Computed values

Compound & Space group & Case & Functional & Remark & Result \\
\hline
B4 zinc monoxide & - & substitutional C impurity at the O site, charge +1, spin 3/2, about C3v symmetry, nucleus: O with 4 Zn at 1.93 to 2.00 Å, 3.22 Å from the atom with the most spin, mean of 9 alike & r2SCAN on HSE06 geometries & this charge is never the stable one & ¹⁷O C$_{Q}$ -0.63 MHz; Voronoi spin population of the atom 0.046 electrons \\
HfO$_{2}$, tetragonal, S.G. P42/nmc & - & epitaxially strained to the (101) plane of the polar phase at +2% biaxial strain, in its own lowest-energy orientation & PBEsol & not checked against measurements; the tetragonal cell is distorted, and is tetragonal only on average & min(a$_{pc}$, b$_{pc}$, c$_{pc}$) 5.039 Å; intermediate axis length of the pseudocubic unit cell 5.118 Å; longest edge of the pseudocubic cell 5.171 Å \\
N on O's site in amorphous In-Ga oxide (In:Ga = 1:2) & - & at an O site originally bonded to Ga at 1.86 Å, Ga at 1.87 Å, Ga at 2.06 Å & r2SCAN & a learned potential made the glass; not checked against measurements, and a related check on crystals missed; the RPA puts such levels lower in energy; one site in one model & (1+/1−) thermodynamic transition level below the conduction band edge 0.92 eV \\
non-crystalline SiO$_{2}$ with 4.1 surface OH groups per square nanometer & - & reaction OH* + Si(nBu)(OH)3 → C4H11O3Si* + H2O (Si(nBu)(OH)3 = butyltrihydroxysilane), at a gas pressure of 10 Pa, in a 1.45 nm² simulation cell & transition-state theory on HSE06-D3(BJ)//r2SCAN+rVV10 & r2SCAN+rVV10 missed its lab check on sticking probabilities; one patch of a glass that a learned potential made; the adsorbed and transition states count from slightly different forms of the surface; the reference surface relaxed to a lower form; the slab has a lower form; with estimated vibrations & Arrhenius activation energy of the reaction from the adsorbed state at 250 °C 1.37 eV; lg(k/s⁻¹) for the reaction starting from the adsorbed state, 250 °C 0.2 \\
beta-gallium sesquioxide & C2/m & N in an interstitial position, charge +2, spin 1/2, about C1 symmetry, nucleus: O with 1 N at 1.30 Å and 2 Ga at 1.99 to 2.17 Å, 1.3 Å from the atom with the most spin & r2SCAN on HSE06 geometries & in a test radical the isotropic part was over 25% off the all-electron value & isotropic ¹⁷O hyperfine constant A$_{iso}$ -24.0 MHz; oxygen-17 anisotropic hyperfine constant b, defined by A∥ = a + 2b -27.2 MHz \\
α-gallium mononitride & - & O in an interstitial position & DD-RSH-CAM & a lower state may be missing; this method missed its lab check on levels & ZPL energy for electron capture by the +1 charge state 2.02 eV; Franck-Condon shift d$_{FC}$ for capture of an electron by a center of charge +1 0.99 eV; mean phonon energy E$_{ph}$ for capture of an electron by the +1 charge state 77 meV; S (Huang–Rhys, lower bound) for e⁻ capture at q = +1 13.0; classical energy barrier to non-radiative electron capture by the defect in charge state +1 0.26 eV; E$_{em}$ (radiative e⁻ capture, initial charge +1) 1.02 eV \\
the gas-phase reaction Ba(Me-amd)2 + H2O → Ba(OH)(Me-amd) + HMe-amd & - & Me-amd: N,N'-dimethylacetamidinato & PBE0-D3(BJ) & - & absolute wavenumber of the transition state's imaginary normal mode 587 cm⁻¹; transition-state O-H bond length (bond being broken) 1.175 Å; transition-state Ba-N bond length (bond being broken) 3.096 Å; R$_{TS}$(N-H) for bond formation 1.316 Å; R$_{TS}$(Ba-O) for bond formation 2.548 Å \\
amorphous Ga-Zn-O with Ga:Zn = 1:5 & - & Zn atom (bonded to 5 O; 3.81 Å from the defect) at interstitial H (charge -1; as H on metal; nearest metals Ga at 1.6 Å, Zn at 2.0 Å, Zn at 2.8 Å, Zn at 2.9 Å and Zn at 3.1 Å) & r2SCAN & not checked against measurements; a learned potential made the glass; usually not the lowest form at this charge; includes a lasting rearrangement of the glass; without the cell's charged background, about 0.2 eV higher per unit of positive charge; with the core hole its sign may differ & Zn 1s XPS binding energy shift (initial-state approximation) referenced to the mean of all Zn sites in the defect-free film -0.20 eV; initial-state Zn 1s core-level binding energy shift relative to the same atom in the defect-free structure 0.06 eV \\
Si$_{28}$B$_{6}$P$_{4}$O$_{75}$ glass (a borophosphosilicate with Si, B and P in the atomic proportions 14:3:2) & - & reaction P-O + H2 → P-H + H-O of one molecule with one P-O bond, at one 1.58 Å bond chosen for a low-energy saddle point, where the P under attack has 4 O neighbours and the leaving O has 1 P and 1 Si, its other bond lying at 122° to this one & rev-vdW-DF2 on r2SCAN+rVV10 geometries & not checked against measurements; the glass is a bond-switching model & ΔE(free molecule + empty glass → pre-reaction complex) -0.04 eV \\
gas-phase reaction SiH3(vinyl) → SiH4 + C2H2 & - & - & ωB97M(2)//PBE0-D3(BJ) & not checked against measurements & single-step barrier height in enthalpy at 298 K 393.8 kJ mol⁻¹ \\
tetragonal (P4mm) PbTiO$_{3}$(001) sandwiched between MoO$_{2}$-terminated SrMoO$_{3}$(001) electrodes under short-circuit conditions & - & single-domain PbO-terminated slab, 17 cation layers thick, cubic perovskite SrMoO$_{3}$ constrained to the slab's in-plane lattice, abrupt contacts & RPBE on r2SCAN+rVV10 geometries & not checked against measurements; sensitive to the k-mesh; carriers spilled into the film in r2SCAN+rVV10, so barriers and fields reflect a pinned band edge, not the interface & normal component of the electric field within the film (negative if directed against the polarisation) -2.7 MV/cm \\
the fourth intermediate in the aqueous cleavage of the Si-N bond of Si(NH2)3-NH2 (a cluster model of silicon nitride) by water (helped by H2PO4⁻) & - & 3 further explicit waters, etchant at 1 mol/L, associative path; at this point: adduct & ωB97M-V/SMD//B3LYP-D4 & - & Si(central)–N(leaving) Wiberg index 0.70; intrinsic atomic orbital (IAO) charge on the Si center 1.70 e; leaving-nitrogen IAO charge -1.06 e \\
bare C54-phase TiSi$_{2}$(001) & - & C atom (bonded to 3 H and C) of intact adsorbed EtOH, θ = 0.64 nm⁻² & RPBE ΔSCF on r2SCAN+rVV10 geometries & its lab check passed, but had no case like this; the thin slab distorts; the surface is metastable, as it has a lower form; the hole is probably overscreened in this small cell & Fermi-referenced C 1s XPS binding energy calibrated to a single measured peak 286.09 eV \\
elemental ruthenium & P6$_{3}$/mmc & gallium on the ruthenium site at the prism-plane a-type edge dislocation, slip vector 1/3⟨11-20⟩, slip plane (1-100), dislocation line parallel to [0001], linear defect density 1 per 8.5 Å & PBEsol & - & shortest interatomic distance to Ga in the bulk crystal 2.65 Å; Löwdin partial charge of Ga in bulk material -0.75 e \\
the gas-phase reaction Si(CH3)3(N(CH3)2) → Si(CH2)(CH3)(N(CH3)2) + CH4 & - & - & PBE0-D3(BJ) & not checked against measurements & 298 K enthalpy of reaction 204.3 kJ mol⁻¹; reaction entropy at 298 K and 1 bar 140 J/(mol K) \\
amorphous InGaZnO_x (In/Ga/Zn molar ratio 3/2/1) & - & O atom (bonded to 2 In, 1 Ga and 1 Zn; 3.23 Å from the defect) at an O vacancy (charge +2; the missing O was bonded to 4 In; nearest metals In at 2.4 Å, In at 2.6 Å, In at 2.6 Å, In at 2.7 Å and Ga at 3.8 Å) & r2SCAN & such values missed their lab check; a learned potential made the glass & C_Q (e²qQ/h) of ¹⁷O 2.15 MHz; EFG asymmetry parameter η 0.47 \\
a 4-atom Fe cluster on monolayer MoS2 & - & lowest form found, unreacted with the surface & HSE06+D3(BJ)//r2SCAN+rVV10 & the same calculation in r2SCAN+rVV10 missed its lab check & cluster binding energy per atom vs. separated adatoms on the surface (positive = bound) 0.63 eV; per-atom atomisation energy of the adsorbed cluster into gas-phase atoms, leaving the clean slab 1.81 eV \\
IGZO & R3m & Cr in an interstitial position & r2SCAN & a lower state may be missing & N$_{unpaired}$ (q = +3) 3; Cr site-projected magnetic moment inside the PAW augmentation sphere, defect charge +3 2.61 μ_B \\
reaction Ir(CH2CHCHCH2)(Cp)* + O* → Ir(CH2CHCCH2)(Cp)* + OH* on Ir(211) & - & - & r2SCAN+rVV10//rev-vdW-DF2 & this method puts whole depositions too far uphill & reaction energy with each species adsorbed separately -1.07 eV \\
Si(100)-(2×1), with one H on each dimer atom & - & (dimethylamino)trimethylsilane adsorbed, 1.18 nm² cell, gas at 10 Pa & transition-state theory on r2SCAN+rVV10 & not checked against measurements & log10 θ$_{mol}$,eq (fractional, non-reactive) at 250 °C -9.3 \\
gaseous AlOCl2⁺ & - & singlet, rearranged, cation of: dichlorooxoaluminium & ωB97X-D3(BJ) & - & E$_{ZPE}$ 0.170 eV \\
bond-breaking step N$_{2}$H$_{4}$* → NH$_{2}$NH* + H* on chlorine-precovered molybdenum (110), 8.9 Cl nm⁻² & - & surface cell area 1.12 nm² & r2SCAN+rVV10//rev-vdW-DF2 & not checked against measurements; the layer rearranges into a higher form than its reference, and a lower one may exist & reaction energy with each species adsorbed separately -0.70 eV \\
gaseous PdO2 & - & name: palladium dioxide & ωB97M-V//ωB97X-D3(BJ) & a ground state's spin is unsure; spin-contaminated; not a one-electron transition, so may not be a spectrum's first strong band & ΔE for anion relaxation from the neutral equilibrium structure 0.00 eV \\
tetragonal (P42/nmc) HfO2 with Al on 6.25% of the cation sites and Nb on 6.25% of the cation sites & - & stress-free, one quasi-random Hf28Al2Nb2O64 cell & r2SCAN+rVV10 & the tetragonal cell is distorted, and is tetragonal only on average & cell volume per cation 33.16 Å^3 \\
the aqueous cleavage of the Ge-O bond of Ge(OH)3-OH by HF & - & 3 further explicit waters, etchant at 1 mol/L, associative path & DLPNO-CCSD(T)/CBS//B3LYP-D4 plus ωB97M-V/SMD solvation & this method missed its lab check; in ωB97M-V/SMD it lies below a neighboring minimum, so is no barrier from that side & TS2 free energy referenced to the free reactants (H-transfer step, T = 25 °C) 30.2 kJ mol⁻¹ \\
iron–palladium neutral-atom pair in isolation & - & lowest-energy state found, classical scattering from the repulsive branch, Pd incident on Fe at rest, as a function of laboratory energy & scalar-relativistic r2SCAN & not checked against measurements & nuclear stopping cross section at 291 eV 505 eV Å²; nuclear stopping cross section at 872 eV 960 eV Å²; nuclear stopping cross section at 2906 eV 1810 eV Å²; nuclear stopping cross section at 8717 eV 2940 eV Å² \\
SnS$_{2}$ (top)/GaSe (bottom) bilayer with antiparallel orientation and AbbA BaC stacking & - & stacking sequence read from the bottom up, capital letters denote anions, lattice-matched by strain & optB86b-vdW & not checked against measurements & energy of the valence band top measured from the vacuum level above -6.073 eV; CB edge position vs. top vacuum level -5.502 eV \\
the gas-phase dissociation YH(NHMe)2⁺ → YH(NHMe) + NHMe⁺ (rearranged) & - & - & ωB97M-V//ωB97X-D3(BJ) & not checked against measurements & 0 K dissociation energy 2.25 eV \\
the gas-phase reaction Al(CH2CHCH2)(N(CH3)2)2 → Al(CH2CHCH)(N(CH3)2) + HN(CH3)2 & - & - & transition-state theory on PBE0-D3(BJ) with Lindemann falloff & the same calculation in ωB97M-V missed its lab check on main-group rates; the saddle lies below the separated products & log10 k(T, p) in s⁻¹ for T = 300 °C, p = 100 Pa, bath gas N$_{2}$ -0.5 \\
ZnO (P63mc) with In on 6.25% of the Zn sites (2.6×10²¹ cm⁻³) & - & periodic array of neutral dopants, at the undoped r2SCAN lattice, no spin-orbit coupling & LAK on r2SCAN geometries & not checked against measurements & doped-to-undoped band velocity ratio at the Fermi surface, corrected for supercell band folding 0.96; fraction of spectral weight remaining in the unfolded band at the Fermi surface (FS) 88 %; projection of the band onto In atoms at the Fermi surface 16 %; wavefunction weight of the undoped band on the replaced atom at k$_{F}$ 2.7 % \\
amorphous InGaZnO_x (In/Ga/Zn molar ratio 1/4/1) & - & O atom (neighbours Ga at 1.87 Å (which has 3 O), Zn at 2.14 Å (5 O), In at 2.21 Å (5 O), In at 2.32 Å (5 O); 2.86 Å from the defect) at an O vacancy (charge +1; the missing O was bonded to 2 Ga and 1 Zn; nearest metals Ga at 1.8 Å, Ga at 1.9 Å, Zn at 2.2 Å, Zn at 3.6 Å and Zn at 3.7 Å) & LAK on r2SCAN geometries & not checked against measurements; a learned potential made the glass; this form is never the stable one in HSE06 & ¹⁷O isotropic hfcc -39.0 MHz; smallest-magnitude principal value of the ¹⁷O hyperfine tensor -28.2 MHz; oxygen-17 principal hyperfine parameter A of intermediate magnitude -28.5 MHz; ¹⁷O hyperfine principal value (largest in magnitude) -60.3 MHz \\
HBr on clean MgO(100) & - & adsorbed without dissociation, 0.71/nm² & rev-vdW-DF2//r2SCAN+rVV10 & not checked against measurements; at best metastable, as a reacted form is lower in r2SCAN+rVV10 & binding energy to the surface (negative if bound) -0.22 eV \\